Calculated properties

| compound | symmetry | theory | remark | result |
|---|---|---|---|---|
| rhombohedral tricalcium silicate | R3m | an estimate of Ce³⁺'s light (r2SCAN+U ΔSCF and a learned potential's force constants) | - | estimated Ce³⁺ Stokes shift 0.48 eV; estimated bandwidth of each component of the Ce³⁺ emission doublet at 300 K 278 meV |
| Ti16C5N3 | Cm | DFT-r2SCAN | - | mass density 4.67 g/cc; formation energy ΔE<sub>cp</sub> relative to the most competing phases 34 meV atom⁻¹; cohesive energy E<sub>c</sub> 6.29 eV atom⁻¹; density of states at the Fermi energy 0.63 per eV per atom |
| orthorhombic Er<sub>2</sub>RhSi<sub>3</sub> | C222<sub>1</sub> | r2SCAN+rVV10 | 4f moments left out | magnetization M 0.0 μB/atom |
| hexagonal Fe<sub>3</sub>Mn<sub>3</sub>Si<sub>2</sub>Zr<sub>4</sub>(11-21) | P-6m2 | DFT-r2SCAN | - | surface energy σ 2.1 J m⁻² |
| Mn3FeCo4 | P4/mmm | DFT-r2SCAN | - | magnetization M 2.1 μB/atom |
| trigonal C<sub>4</sub>OSc<sub>4</sub>Ta<sub>2</sub> | P-3m1 | DFT-r2SCAN | - | formation energy -1.3 eV atom⁻¹ |
| triclinic BeCdIn<sub>8</sub>PbSe<sub>20</sub>Zn<sub>4</sub> | P1 | r2SCAN+rVV10 | - | bulk modulus K 39 GPa |
| tetragonal LuMg<sub>2</sub>Rh<sub>2</sub> | I4/mmm | DFT-r2SCAN | - | calculated band gap 0.0 eV |